compound; space group; case; method; Bader charge of H [e]; Bader volume of H [Å³]
ZrC (zirconium carbide); Fm-3m; one H atom captured by the Zr monovacancy, 5-fold Zr-coordinated H, matrix C moved away from the lattice positions; r2SCAN; -0.70; 8.6